Computed values

When an adatom of Au on free-standing monolayer 1T-HfS2 is calculated with rev-vdW-DF2 (remark: depends on the cell's size; not checked against measurements), the binding energy of the free neutral atom to the sheet (positive if bound) is 1.27 eV.

When F_ad on free-standing ML GaTe is calculated with rev-vdW-DF2 (remark: the same atoms are lower as another defect; not checked against measurements), the binding energy of the free neutral atom to the sheet (positive if bound) is 2.77 eV.

When an adatom of H on free-standing monolayer MoS2 (2H) under 2% biaxial compression is calculated with HSE06 (remark: not checked against measurements), the binding energy of the free neutral atom to the sheet (positive if bound) is 0.59 eV.

We ran HSE06 on Y_ad on free-standing ML InSe (remark: the same atoms are lower as another defect; not checked against measurements) and found that its binding energy of the free neutral atom to the sheet (positive if bound) is 3.17 eV.

We ran HSE06 on an adatom of H on free-standing monolayer WSe2 (2H) under 4% biaxial tension (remark: depends on the cell's size; the same atoms are lower as another defect; not checked against measurements) and found that its binding energy of the free neutral atom to the sheet (positive if bound) is 0.51 eV.

We ran r²SCAN+rVV10 on an adatom of O on free-standing monolayer TiS3 (remark: the same atoms are lower as another defect; not checked against measurements) and found that its binding energy of the free neutral atom to the sheet (positive if bound) is 3.24 eV.

We ran r²SCAN+rVV10 on Bi adatom defect on a suspended 1T-SnSe<sub>2</sub> monolayer (remark: depends on the cell's size; not checked against measurements) and found that its binding energy of the free neutral atom to the sheet (positive if bound) is 1.72 eV.

We ran r²SCAN+rVV10 on interstitial hydrogen within the layer of free-standing single-layer 2H-WS<sub>2</sub> (remark: the same atoms are lower as another defect; not checked against measurements) and found that its binding energy of the free neutral atom to the sheet (positive if bound) is 0.39 eV.

When the H-adatom defect on free-standing monolayer PdSe<sub>2</sub> in the pentagonal phase is calculated with HSE06 (remark: not checked against measurements), the binding energy of the free neutral atom to the sheet (positive if bound) is 1.17 eV.

We ran HSE06 on atomic arsenic adsorbed on a freestanding monolayer of gray arsenic (remark: depends on the cell's size; not checked against measurements) and found that its binding energy of the free neutral atom to the sheet (positive if bound) is 1.25 eV.

We ran HSE06 on a single-atom O adsorbate on free-standing puckered GeSe monolayer (remark: the same atoms are lower as another defect; not checked against measurements) and found that its binding energy of the free neutral atom to the sheet (positive if bound) is 3.88 eV.

When an adatom of Sn on free-standing monolayer GaS is calculated with rev-vdW-DF2 (remark: not checked against measurements), the binding energy of the free neutral atom to the sheet (positive if bound) is 0.87 eV.

When an adatom of Ge on free-standing monolayer GeS (puckered) is calculated with rev-vdW-DF2 (remark: not checked against measurements), the binding energy of the free neutral atom to the sheet (positive if bound) is 2.34 eV.

We ran r²SCAN+rVV10 on Mo_ads on the Se surface of free-standing monolayer 2H-MoSSe (Janus) (remark: the same atoms are lower as another defect; not checked against measurements) and found that its binding energy of the free neutral atom to the sheet (positive if bound) is 0.89 eV.

We ran rev-vdW-DF2 on Cl adatom defect on a suspended 1T-SnS<sub>2</sub> monolayer (remark: not checked against measurements) and found that its binding energy of the free neutral atom to the sheet (positive if bound) is 0.97 eV.

When interstitial titanium within the layer of free-standing single-layer 2H-MoSe<sub>2</sub> is calculated with HSE06 (remark: the same atoms are lower as another defect; not checked against measurements), the binding energy of the free neutral atom to the sheet (positive if bound) is 1.83 eV.

We ran r²SCAN+rVV10 on a single Na atom adsorbed on a suspended h-BN monolayer (remark: not checked against measurements) and found that its binding energy of the free neutral atom to the sheet (positive if bound) is 0.14 eV.

We ran rev-vdW-DF2 on Bi adatom defect on a suspended 1T-HfSe<sub>2</sub> monolayer (remark: not checked against measurements) and found that its binding energy of the free neutral atom to the sheet (positive if bound) is 0.80 eV.

We ran rev-vdW-DF2 on ruthenium ad-atom on a single freestanding sheet of 2H-phase MoTe<sub>2</sub> (remark: the same atoms are lower as another defect; not checked against measurements) and found that its binding energy of the free neutral atom to the sheet (positive if bound) is 3.03 eV.

When a single-atom F adsorbate on free-standing puckered SnS monolayer is calculated with r²SCAN+rVV10 (remark: not checked against measurements), the binding energy of the free neutral atom to the sheet (positive if bound) is 3.26 eV.

We ran HSE06 on the Mo adatom defect in free-standing monolayer phosphorene (remark: the same atoms are lower as another defect; not checked against measurements) and found that its binding energy of the free neutral atom to the sheet (positive if bound) is 2.47 eV.

We ran r²SCAN+rVV10 on Cl_ad on free-standing ML MoSi<sub>2</sub>N<sub>4</sub> (remark: not checked against measurements) and found that its binding energy of the free neutral atom to the sheet (positive if bound) is 1.54 eV.

We ran r²SCAN+rVV10 on Sb adatom defect on a suspended 1T-PtSe<sub>2</sub> monolayer (remark: depends on the cell's size; not checked against measurements) and found that its binding energy of the free neutral atom to the sheet (positive if bound) is 1.23 eV.

When Cl adatom defect on a suspended 1T-ZrS<sub>2</sub> monolayer is calculated with HSE06 (remark: not checked against measurements), the binding energy of the free neutral atom to the sheet (positive if bound) is 0.64 eV.

When interstitial S inside the layer of free-standing Janus 2H-WSSe monolayer is calculated with rev-vdW-DF2 (remark: the same atoms are lower as another defect; not checked against measurements), the binding energy of the free neutral atom to the sheet (positive if bound) is -1.86 eV.

When interstitial Se inside the layer in free-standing monolayer GaSe is calculated with HSE06 (remark: not checked against measurements), the binding energy of the free neutral atom to the sheet (positive if bound) is 1.76 eV.

We ran rev-vdW-DF2 on Pt interstitial within a freestanding 1T-PtS<sub>2</sub> monolayer (remark: the same atoms are lower as another defect; not checked against measurements) and found that its binding energy of the free neutral atom to the sheet (positive if bound) is 3.16 eV.

We ran HSE06 on Al adatom defect on a suspended 1T-ZrSe<sub>2</sub> monolayer (remark: depends on the cell's size; not checked against measurements) and found that its binding energy of the free neutral atom to the sheet (positive if bound) is 2.34 eV.